First-principles data

MoO2Cl2 adsorbed on a full inhibitor layer of aniline (bound by aniline → C6H6N* + H*; 1.4 per nm²) on dried non-crystalline SiO₂ featuring exposed, strained Si sites and free OH groups at an areal density of 1.4 nm⁻² (A = 1.45 nm² per cell) was studied in rev-vdW-DF2//r²SCAN+rVV10 (remark: not checked against measurements; one patch of a glass that a learned potential made; the slab has a lower form), where its molecular adsorption energy (negative if bound) equals -0.58 eV.